{"formula": "Li4PdCd3", "sg": "I4/mmm", "xc": "DFT (r2SCAN)", "bulk modulus K [GPa]": 44}
{"formula": "NaPd2In", "sg": "I4/mmm, #139", "xc": "DFT (r2SCAN)", "bulk modulus K [GPa]": 96}
{"formula": "InGaUO6", "sg": "P312", "xc": "DFT (r2SCAN)", "bulk modulus K [GPa]": 196}
{"formula": "Ir4HgP12", "sg": "Im-3, #204", "xc": "DFT (r2SCAN)", "bulk modulus K [GPa]": 182}
{"formula": "Cr3GeC", "sg": "Cmcm", "case": "no spin", "xc": "DFT (r2SCAN)", "bulk modulus K [GPa]": 225}
{"formula": "sphalerite zinc selenide", "xc": "DFT (r2SCAN)", "bulk modulus K [GPa]": 65, "experiment": "bulk modulus = 62.4 GPa (zincblende)"}
{"formula": "BaAlSi3", "sg": "I4mm, #107", "xc": "DFT (r2SCAN)", "bulk modulus K [GPa]": 66}
{"formula": "Yb2TlPb2", "sg": "Cmmm, #65", "xc": "DFT (r2SCAN)", "bulk modulus K [GPa]": 43}
{"formula": "MgIrBi", "sg": "F-43m, #216", "xc": "DFT (r2SCAN)", "bulk modulus K [GPa]": 96}
{"formula": "Ra2DyBiO6", "sg": "Fm-3m, #225", "xc": "DFT (r2SCAN)", "bulk modulus K [GPa]": 128}
{"formula": "silver metaphosphate", "sg": "C222_1, #20", "case": "nonmagnetic calculation", "xc": "r2SCAN+rVV10", "bulk modulus K [GPa]": 35}
{"formula": "Gd2Co3B6", "sg": "Cmmm, #65", "xc": "DFT (r2SCAN)", "bulk modulus K [GPa]": 195}
{"formula": "PrPd2Al3", "sg": "P6/mmm, #191", "xc": "DFT (r2SCAN)", "bulk modulus K [GPa]": 117}
{"formula": "SrSbS2Cl", "sg": "Pnma, #62", "xc": "r2SCAN+rVV10", "bulk modulus K [GPa]": 35}
{"formula": "cubic VFeSb", "xc": "DFT (r2SCAN)", "bulk modulus K [GPa]": 66}
{"formula": "ThB4", "sg": "P4/mbm", "xc": "DFT (r2SCAN)", "bulk modulus K [GPa]": 204}
{"formula": "K2NaGaP2", "sg": "Ibam", "xc": "r2SCAN+rVV10", "bulk modulus K [GPa]": 29}
{"formula": "CsSbS2", "sg": "Cm", "xc": "r2SCAN+rVV10", "bulk modulus K [GPa]": 27}
{"formula": "LuB4", "sg": "P4/mbm", "xc": "DFT (r2SCAN)", "bulk modulus K [GPa]": 187}
{"formula": "Sr4H4I3Br", "sg": "Pmm2, #25", "xc": "r2SCAN+rVV10", "bulk modulus K [GPa]": 26}
{"formula": "BaSm2O4", "sg": "Pnma", "xc": "DFT (r2SCAN)", "bulk modulus K [GPa]": 113}
{"formula": "Ba2MgUO6", "sg": "Fm-3m, #225", "xc": "DFT (r2SCAN)", "bulk modulus K [GPa]": 116}
{"formula": "FrUTaO6", "sg": "P41", "case": "no spin", "xc": "DFT (r2SCAN)", "bulk modulus K [GPa]": 83}
{"formula": "lithium cyanamide", "sg": "I4/mmm, #139", "xc": "DFT (r2SCAN)", "bulk modulus K [GPa]": 53}